DFT results

The (100) surface of Fr4SnTe4 [I-42m] was studied in r2SCAN+rVV10, where its surface energy σ equals 0.27 J m⁻². Within r²SCAN, the (100) surface plane of CsInPt2 [C2/c] is found to have a surface energy σ of 0.10 J m⁻². The (001) surface of Mg30CoAlO32 [P4/mmm] was studied in r2SCAN+U (remark: may be polar), where its surface energy σ equals 1.15 J m⁻². The (10-10) surface plane of thorium diselenide [P-62m] was studied in r²SCAN, where its surface energy σ equals 0.36 J m⁻². Within r2SCAN+rVV10, the (100) surface plane of Cu2GeS6Sb2 [P-42c] (remark: may be polar) is found to have a surface energy σ of 0.64 J m⁻². Within r²SCAN, the (310) surface of Sc4TiN4 [I4/m] is found to have a surface energy σ of 1.46 J m⁻². Within r²SCAN, the (001) surface plane of Ba2MgO3 [C2/c] is found to have a surface energy σ of 0.78 J m⁻². Within r²SCAN, the (100) surface plane of Au2BaS2 [I41/amd] is found to have a surface energy σ of 0.48 J m⁻². The (230) surface plane of Ag2CdGeS4 [Pmn21] was studied in r²SCAN (remark: perhaps lowered by a distortion), where its surface energy σ equals 0.30 J m⁻². The (211) surface plane of GeRu4Ta3 [Im-3m] was studied in GGA-PBEsol, where its surface energy σ equals 1.85 J m⁻². The (210) surface plane of GaNi [P213] (spin polarisation off) was studied in r²SCAN, where its surface energy σ equals 1.61 J m⁻². Within r²SCAN, the (3-1-21) surface plane of AlNi4Si3 [R3] (spin polarisation off) is found to have a surface energy σ of 1.39 J m⁻². The (111) surface plane of magnesium orthosilicate [Pbam] was studied in r²SCAN, where its surface energy σ equals 1.15 J m⁻². Within r2SCAN+rVV10, the (100) surface plane of Cd3S2Se [Cmc21] is found to have a surface energy σ of 0.50 J m⁻². Within r²SCAN, the (110) surface plane of Ca2Ni2O5 [Pbam] is found to have a surface energy σ of 1.27 J m⁻². Within r²SCAN, the (321) surface plane of Ag4O5Te [I4/m] (remark: may be polar) is found to have a surface energy σ of 0.87 J m⁻².